Simulation summary

InAlP2 (P-4m2) with Cd on 12.5% of the Al sites (1.4×10²¹ cm⁻³) (ordered alloy, periodic array of neutral dopants, at the undoped r2SCAN lattice, no spin-orbit coupling) was studied in HSE06 on r²SCAN geometries (remark: not checked against measurements), where its energy of the conduction valley at 0.21 of the way from Γ to Z relative to the band edge (undoped host) equals 0.135 eV, its change on doping in the energy of the conduction valley at 0.21 of the way from Γ to Z relative to the band edge equals -0.029 eV, its energy of the conduction valley at R relative to the band edge (undoped host) equals 0.323 eV and its change on doping in the energy of the conduction valley at R relative to the band edge equals -0.051 eV.